{"compound": "H_i near the a-Al₂O₃/bixbyite In₂O₃(001) interface", "system": "2.3 Å on the In₂O₃ (bixbyite) side of interface 1, bonded to 1 oxygen at charge +1 but to 2 indium at charge -1", "method": "HSE06 hybrid DFT", "remark": "one site in one model; shallow levels aren't counted", "stable charge across the gap of bixbyite In2O3 [e]": 1}